Calculated properties

Task: estimate the BEEF-vdW on rev-vdW-DF2 geometries result for an ordered monolayer of the carboxylic acid C9H18O2 (R-COOH → RCOO* + H*, R = octyl, H* on a surface anion) on bare rutile TiO2(110) (3.49 molecules per nm², 2 per cell) (remark: this kind of calculation missed its lab check; sensitive to the slab's thickness; such changes were mostly too negative).
Answer: coating-induced work function change Δφ from the vacuum level shift under flat-band conditions -1.26 eV

Task: estimate the BEEF-vdW on rev-vdW-DF2 geometries result for an ordered monolayer of the phosphonic acid C6H7O3P (R-PO(OH)2 → RPO3H* + H*, R = phenyl, H* on a surface anion) on pristine GaN(101̄0) (3.04 molecules per nm², 1 per cell) (remark: this kind of calculation missed its lab check; such changes were mostly too negative; protons moved, so the layer isn't quite the equation's product).
Answer: coating-induced work function change Δφ from the vacuum level shift under flat-band conditions 0.48 eV

Task: estimate the rev-vdW-DF2 result for an ordered monolayer of the amine C6H7N (R-NH2 → RNH2*, R = phenyl) on pristine Al(111) (4.84 molecules per nm², 2 per cell) (remark: this kind of calculation missed its lab check; such changes were mostly too negative; a thicker slab binds a little more weakly; not every molecule is bonded to the surface).
Answer: ΔΦ -1.52 eV

Q: What does BEEF-vdW on rev-vdW-DF2 geometries give for an ordered monolayer of the phosphonic acid C6H7O3P (R-PO(OH)2 → RPO3* + H2, R = phenyl) on pristine Ta(110) (3.72 molecules per nm², 2 per cell) (remark: this kind of calculation missed its lab check; such changes were mostly too negative)?
A: The ΔΦ is -2.64 eV.